* half-Heusler VCoGe: r2SCAN meta-GGA (remark: signs depend on the cell's orientation) piezoelectric stress coefficient (e14) -1.66 C/m²
* monoclinic In2SiTe6 (space group C2/c, No. 15), n-type carriers: HSE06+SOC highest power factor over relaxation time (300 K) 13 ×10¹⁰ W/(m K² s), highest power factor over relaxation time (600 K) 24 ×10¹⁰ W/(m K² s), highest power factor over relaxation time (900 K) 29 ×10¹⁰ W/(m K² s)